Simulation summary

[PET-MAD-S 1.6 (machine-learned potential)] Cd2HgS2Se in Imm2: lowest optical phonon at the zone centre (negative if imaginary) = 26.79 cm⁻¹
[PBEsol] Rb2YBiS4 in P2/m, No. 10: lowest optical phonon at the zone centre (negative if imaginary) = 51.80 cm⁻¹, mean electronic relative permittivity = 6.117, long-wavelength refractive index (mean over directions) = 2.473
[GFN1-xTB (tight binding)] WMoS3Se, sheet, -2% uniaxial strain in its plane, at right angles to a shortest lattice vector: lowest optical phonon at the zone centre (negative if imaginary) = 105.4 cm⁻¹
[PET-OMat-S (machine-learned potential)] AuCuNiSn in Ama2, No. 40: lowest optical phonon at the zone centre (negative if imaginary) = 35.36 cm⁻¹
[MACE-MPA-0 (machine-learned potential)] Hf4CrC2N3 in I4mm, No. 107 (remark: not the ground state): lowest optical phonon at the zone centre (negative if imaginary) = -63.67 cm⁻¹
[MACE-MPA-0 (machine-learned potential)] Ru2Ni in Cmcm, No. 63: lowest optical phonon at the zone centre (negative if imaginary) = 123.8 cm⁻¹
[SevenNet-0 (machine-learned potential)] BAl2Sb2As in P3m1, No. 156: lowest optical phonon at the zone centre (negative if imaginary) = 25.61 cm⁻¹
[PET-OMAD-S (machine-learned potential)] LiIn2Te3I in Cm, No. 8: lowest optical phonon at the zone centre (negative if imaginary) = 20.02 cm⁻¹
[SevenNet-l3i5 (machine-learned potential)] VMn2Al5 in I4/mmm, No. 139: lowest optical phonon at the zone centre (negative if imaginary) = 142.8 cm⁻¹
[MACE-MPA-0 (machine-learned potential)] La2FeAlO6 in C2/m, No. 12: lowest optical phonon at the zone centre (negative if imaginary) = 58.70 cm⁻¹
[MACE-MPA-0 (machine-learned potential)] Na4Y2ScInS8 in C2/m: lowest optical phonon at the zone centre (negative if imaginary) = 65.57 cm⁻¹
[r2SCAN] Hg2PoTe in P4/mmm, No. 123, ε = +3% along [110], all other strain components zero: lowest optical phonon at the zone centre (negative if imaginary) = 12.60 cm⁻¹
[EAM (force field)] Co4Fe in R-3m, No. 166: lowest optical phonon at the zone centre (negative if imaginary) = 69.32 cm⁻¹
[GFN1-xTB (tight binding)] Ga5P2As2Sb in C2, No. 5: lowest optical phonon at the zone centre (negative if imaginary) = 66.16 cm⁻¹
[PET-OMat-S (machine-learned potential)] Rb3TaSe4 in I-43m: lowest optical phonon at the zone centre (negative if imaginary) = 33.00 cm⁻¹
[LDA] AlMo3 in Fm-3m, No. 225: lowest optical phonon at the zone centre (negative if imaginary) = 177.6 cm⁻¹